First-principles data

[r²SCAN] Bi2Ca2O2S3(10-1) slab (space group C2/m), Ca-terminated, with O beneath: mean of the two principal surface stresses (tension positive) = -0.3 N/m